Calculated properties

At the DD-PBE0 on HSE06 geometries level, Cl on O's site next to Y on Zr's site in monoclinic ZrO2 [P21/c] (charge +1, spin 1/2, on the O site with 3 Zr at a mean 2.09 Å, about C1 symmetry, nucleus: Cl with 2 O at 2.37 to 2.70 Å, 3 Zr at 2.47 to 3.03 Å and 1 Y at 2.74 Å, part of the defect, 2.37 Å from the atom with the most spin) (remark: this charge is never the stable one; the isotropic part lacks core polarization) shows an isotropic ³⁵Cl hyperfine coupling a of 65.5 MHz and an axial ³⁵Cl hyperfine coupling b (A∥ = a + 2b) of 27.5 MHz.